crystal, space group, method, mean bond length between the Se site and its 6 nearest neighbours [Å]
Sc4SiGeSe2, P2/m, r²SCAN, 2.805